First-principles data

| Compound | Symmetry | Case | Functional | Remark | Result |
|---|---|---|---|---|---|
| pristine (0001) facet of β-phase Si$_{3}$N$_{4}$ | - | surface Si atom (bonded to 3 N, and to C of the adsorbate; 0.2 Å below the adsorbate-free surface's top heavy atom; one of 2 alike) beside reacted Pt(MeCp)Me3 (split into C9H15Pt (on N and Si) and H (on N)), θ = 0.67 nm⁻² | r²SCAN+rVV10 | the surface is metastable, as it has a lower form; other products may be lower | shortest Si-N bond distance 1.71 angstrom; distance from Si to its farthest bonded N neighbor 1.79 angstrom; surface–adsorbate Si–C bond length 1.85 angstrom |
| substrate-free HfO$_{2}$ film with a thickness of 6 cation layers, cut parallel to the (111) plane of the polar Pca21 crystal | - | polar axis c, 1 × (OH⁻ on +P face, H⁺ on −P face) per 45 Å² cell, 2 La on Hf sites and 1 O vacancy per cell, dopants in the outermost cation plane on the negative side | one-shot HSE06 on r²SCAN+rVV10 orbitals and geometries | not checked against measurements; includes a lasting rearrangement of the host | energy of solution of lanthanum from hexagonal La$_{2}$O$_{3}$, forming monoclinic HfO$_{2}$ -0.686 eV per La |
| subsurface O (interstitial) at stepped Rh(211) | - | weakest-bound O at 5.6 atoms/nm² (4/cell), most stable subsurface site at depth ≤ 2.15 Å, others still adsorbed | rev-vdW-DF2 | - | maximum host displacement Δr$_{max}$ due to all O atoms in the cell 0.73 angstrom; total strain energy of the substrate in the simulation cell, arising from all its O atoms 2.09 eV |
| ZrO$_{2}$($\bar{1}$11) (monoclinic, clean surface) | - | band of the antisymmetric C-H stretch of CH3 bonded to Si (6 modes per cell) at the reacting site after the step SiMe3(NMe2) → SiMe3* + NMe2*, cell area 1.3 nm² | r²SCAN+rVV10 | such values missed their lab check in r2SCAN+rVV10; the product may have lower forms | harmonic wavenumber of the lowest mode in the band 3077 cm^-1; harmonic frequency ω of the band's highest-frequency mode 3112 cm^-1 |
| iridium | Fm$\bar{3}$m | Cu impurity on the (111) surface, Cu substituting for a mid-terrace surface Ir atom on unreconstructed vicinal (332), close-packed B-type steps (triangular microfacet), terrace width 12.5 Å, one Cu per 8.1 Å of step | PBEsol | - | vertical distance above the unrelaxed terrace plane 0.01 angstrom; shortest copper-iridium distance 2.69 angstrom |
| O vacancy near the interface of ZrO$_{2}$ on SiO$_{2}$ on Si(001) | - | 2.3 Å into the a-SiO$_{2}$ layer from interface 3, its second interface with ZrO$_{2}$, bonded to 2 Si | r2SCAN | one site in one model; one charge is only metastable; not converged with the cell's size; the same calculation in HSE06 missed its lab check | +1/0 CTL with respect to the VBM of Si -1.22 eV |
| wurtzite aluminum nitride | - | Zn-for-Al substitution adjacent to a Ge-for-Al substitution, charge +1, spin 1/2, about C1 symmetry, nucleus: Al with 4 N at 1.86 to 1.90 Å, 1.9 Å from the atom with the most spin | DD-PBE0 on HSE06 geometries | the isotropic part lacks core polarization | ²⁷Al isotropic hyperfine coupling constant -24.8 MHz; ²⁷Al anisotropic hyperfine constant b (A∥ = a + 2b) 1.18 MHz |
| one adsorbed aluminum atom at a step with a triangular microfacet (B type) on the (111) surface of platinum | - | - | transition-state theory on PBEsol | the same calculation in r2SCAN+rVV10 missed its lab check on barriers | rate constant k(25 °C) per path for descent of the step by hopping 970000 s⁻¹; rate constant k(100 °C) per path for descent of the step by hopping 2.1e+07 s⁻¹; rate constant k(250 °C) per path for descent of the step by hopping 7e+08 s⁻¹; rate constant k(400 °C) per path for descent of the step by hopping 4.9e+09 s⁻¹ |
| amorphous InGaZnO4 of low density (4.75 g/cm³) | - | O atom (bonded to 3 In and 1 Ga; to 3 In without the defect; 3.36 Å from the defect) at interstitial H (charge -1; as a hydroxyl; nearest metals Zn at 2.6 Å, Zn at 2.7 Å, In at 3.0 Å, Ga at 3.5 Å and In at 3.8 Å) | LAK on r²SCAN geometries | such values missed their lab check; a learned potential made the glass; the structure isn't a minimum in HSE06; metals trap two of the electrons, and in HSE06 such forms are almost never as stable as charge +1; includes a lasting rearrangement of the glass | ¹⁷O C_Q 4.34 MHz |
| one adsorbed Al atom at a B-type step (triangular microfacet) of Al(111) with an alternating Al–Co step edge | - | - | transition-state theory on r²SCAN+rVV10 with PBEsol's prefactor | this method missed its lab check on barriers; the adatom is metastable, as it's lower once it enters or rearranges the surface; the slab's magnetism may be an artefact; the clean slab's structure differs between functionals; the added element's arrangement is assumed; the prefactor is assumed, and may be tenfold off | intralayer hop rate per path on the terrace, 25 °C 9.9e+09 s⁻¹; intralayer hop rate per path on the terrace, 100 °C 3.5e+10 s⁻¹; intralayer hop rate per path on the terrace, 250 °C 1.5e+11 s⁻¹ |
| CH$_{2}$C(CH$_{2}$)NH adsorbate on NiAl(100), Al-terminated | - | - | RPBE//rev-vdW-DF2 | the same calculation in rev-vdW-DF2 missed its lab check | formation energy taking CH$_{4}$(g), NH$_{3}$(g) and H$_{2}$(g) as reference states 2.21 eV |
| the gas-phase ligand exchange SiH3N(CH3)2 + SiF4 → SiH2FN(CH3)2 + SiHF3 | - | - | transition-state theory with Eckart tunneling on CCSD(T)//ωB97X-D3(BJ) | not checked against measurements | decadic logarithm of the reaction rate constant in cm³ per molecule per second at 100 °C in the high-pressure limit -35.2; decadic logarithm of the reaction rate constant in cm³ per molecule per second at 200 °C in the high-pressure limit -30.8; decadic logarithm of the reaction rate constant in cm³ per molecule per second at 300 °C in the high-pressure limit -28.0; decadic logarithm of the reaction rate constant in cm³ per molecule per second at 400 °C in the high-pressure limit -26.0 |
| alpha-quartz SiO2 | P3221 | S on O's site next to interstitial F, in its lowest form at each charge | DD-r²SCAN | the supercell may bias an open shell's anisotropy; not checked against measurements | P$_{min}$ (q = 0), lowest principal value of the elastic dipole tensor P$_{ij}$ (P > 0 for expansion) 4.0 eV; P$_{2}$ (q = 0), elastic dipole tensor eigenvalue with P$_{1}$ ≤ P$_{2}$ ≤ P$_{3}$ (positive for expansion) 8.5 eV; largest principal value of the elastic dipole tensor in charge state 0 (positive for lattice expansion) 16.3 eV |
| heavily beryllium-doped GaSb (F-43m, 1.1×10²¹ dopant atoms/cm³ on 6.25% of the gallium sites) | - | neutral dopants in a periodic supercell, lattice constants fixed at the undoped r2SCAN+rVV10 values, without SOC | HSE06 on r²SCAN geometries | not checked against measurements | VBM position above E$_{F}$ 0.384 eV; height of the conduction-band minimum (CBM) above the Fermi energy 1.269 eV |
| fluorinated wurtzite ZnO(10$\bar{1}$0) slab, 11.9 F per nm² | - | F atom (bonded to 2 Zn of the surface) of reacted MoF6 (split into F5MoO (with O from the slab, on Zn) and F (on Zn)), θ = 0.75 nm⁻² | PBEsol ΔSCF on r²SCAN+rVV10 geometries | its lab check passed, but had no case like this; the surface is metastable, as it has a lower form; other products may be lower | BE(F 1s) relative to E$_{vac}$ of the surface prior to adsorption (single-line experimental calibration) 691.66 eV |
| 4H-SiC | P63mc | Al on Si's site next to F on C's site, in its lowest form at each charge | HSE06 | not checked against measurements | charge-state transition level (2+/0) referenced to the VBM 1.46 eV; shift per unit pressure of the (+2/0) defect level measured from the valence band edge, E$_{T}$ − E$_{V}$ 1 meV/GPa; pressure coefficient of the energy separation from the (+2/0) level up to the CBM 1 meV/GPa |
| Ti5Si3 | P63/mcm | S migration by the interstitial mechanism, in the fastest direction, along [001], under 1 bar each of H2S and H2, as if the solution stayed dilute and no compound formed | PBEsol + harmonic transition-state theory on rescaled r²SCAN geometries and vibrations | not checked against measurements; a lower path may have been missed; beyond the dilute limit, so only a formal value | log₁₀[Φ/(atoms m⁻¹ s⁻¹)] at 100 °C 16.1; log₁₀[Φ/(atoms m⁻¹ s⁻¹)] at 400 °C 17.4; log₁₀[Φ/(atoms m⁻¹ s⁻¹)] at 800 °C 18.0 |
| a-InGaO (In:Ga = 1:1) | - | O atom (bonded to 2 In and 1 Ga; 3.86 Å from the defect) at an O vacancy (charge +2; the missing O was bonded to 1 In and 3 Ga; nearest metals Ga at 2.2 Å, Ga at 2.3 Å, Ga at 2.3 Å, In at 2.7 Å and Ga at 3.0 Å) | LAK on r²SCAN geometries | such values missed their lab check; a learned potential made the glass | ¹⁷O C_Q 4.39 MHz |
| Ni atom migration along the coincidence-matched Rh(111)/TiN(111) heterointerface with Ti-terminated TiN | - | domain-matched at 16:13 surface unit cells, 13.9° twist, TiN carrying strains of -0.4% and -0.4% | RPBE | the same calculation in r2SCAN missed its lab check; an idealized interface | energy difference between substitutional Ni and the most stable state of Ni there 0.00 eV |
| amorphous Ga-Zn oxide (Ga:Zn = 5:1) | - | Ga atom (bonded to 4 O; 2.92 Å from the defect) at an O vacancy holding two H (charge 0; as two H on metals; the missing O was bonded to 3 Ga; nearest metals Ga at 1.7 Å, Ga at 1.9 Å, Ga at 2.0 Å, Ga at 3.2 Å and Zn at 3.2 Å) | r2SCAN | not checked against measurements; a learned potential made the glass; includes a lasting rearrangement of the glass; with the core hole its sign may differ | initial-state contribution to the Ga 1s binding energy shift from the average over Ga atoms in the defect-free film -0.12 eV; initial-state ΔBE(Ga 1s) vs. the same atom without the defect 0.12 eV |
| amorphous Ga-Zn oxide (Ga:Zn = 1:2) | - | O atom (of a hydroxyl; neighbours Zn at 2.00 Å (which has 4 O), Zn at 2.03 Å (3 O), Zn at 2.05 Å (4 O); H at 0.998 Å; 1.0 Å from the defect) at interstitial H (charge -1; as a hydroxyl; nearest metals Zn at 2.4 Å, Zn at 2.4 Å, Zn at 2.4 Å, Zn at 2.7 Å and Ga at 2.9 Å) | r²SCAN ΔSCF | a learned potential made the glass; it may ionize in a larger cell; metals trap two of the electrons, and in HSE06 such forms are almost never as stable as charge +1; includes a lasting rearrangement of the glass; without the cell's charged background, about 0.2 eV higher per unit of positive charge | ΔBE(O 1s) relative to the O mean in the defect-free film 0.88 eV |
| C | Fd-3m | O on C's site next to O on C's site, charge +1, Cs symmetry, atom: the defect's O with the shorter distance to its nearest C, with 2 C as neighbours | RPBE at r²SCAN's lattice | - | Einstein wavenumber ν̃_E in the stiffest direction with the remaining atoms held fixed (supercell of 96 sites, one k-point) 826 cm^-1 |
| aqueous oxidation of the Si-P bond of SiH2(OH)-PH2 (a cluster model of phosphorus-doped silicon) by H2O2 with HCl | - | extra explicit H2O: 3, etchant: 1 M and preassociated, oxidation: multistep | DLPNO-CCSD(T)/CBS//B3LYP-D4 plus ωB97M-V/SMD solvation | this method missed its lab check | G(reactant complex) − G(separated reactants) at 25 °C 19.0 kJ/mol; free energy of TS1 with respect to the isolated reactants at 25 °C (Si–O formation with 2 H transfers) 63.3 kJ/mol; free energy ΔG of the reaction intermediate referenced to infinitely separated reactants (adduct, 25 °C) 49.7 kJ/mol; relative Gibbs energy of TS2 at 25 °C (forming P–O, breaking Si–P and O–O, transferring H, separated reactants = 0) 87.0 kJ/mol; ΔG(separated reactants → product complex) at 25 °C -422.9 kJ/mol |
| a parallel bilayer of GaSe sliding from AbbA BccB to AbbA CaaC stacking | - | at -2% biaxial strain, sites lettered from the bottom, anions in capitals | rev-vdW-DF2 | not checked against measurements | in-plane lattice constant held at that of the equally strained single layer 3.707 angstrom; change in the electrostatic potential step (top vacuum minus bottom vacuum) 49.6 mV; switchable 2D polarization (half the absolute change in out-of-plane dipole moment per unit area) 0.220 pC/m; monolayer (1L) 2D stiffness C11 83.8 N/m; monolayer (1L) 2D stiffness C12 21.6 N/m |